formula  symmetry  functional  remark  excess enthalpy over a mechanical mixture of Fm-3m CdS and Fm-3m HgS [meV atom⁻¹]
CdHg3S4  Pm-3m  WC  doubtful: the cell and its end members may not have kept one structure  4.016